Simulation summary

We ran r2SCAN+rVV10 on a surface Ir atom (bonded to 9 Ir, and to C and W of the adsorbate; 0.2 Å above the adsorbate-free surface's top heavy atom) beside reacted W(CO)6 (split into C4O4W (on Ir) and 2 × CO (on Ir)) on clean Ir(111) surface (adsorption density 0.98 nm⁻²) (remark: other products may be lower) and found that its shortest bond length Ir-Ir is 2.71 Å, its longest bond length Ir-Ir is 2.86 Å, its bond length Ir-C (to the adsorbate) is 1.99 Å and its bond length Ir-W (to the adsorbate) is 2.70 Å.